At the HSE06 level, an In dangling bond (backed by two As and two O) with added Cl near the interface of Al2O3 on In-terminated InAs(001) (1.0 Å into the InAs from interface 1, the upper cation-terminated (001) face of InAs against Al2O3) (remark: one site in one model; shallow levels aren't counted; a lower structure may be missing; the passivant also bonds to other atoms; includes a wider rearrangement of the stack) shows a stable charge from the valence band maximum to the conduction band minimum of InAs of 0.00 e.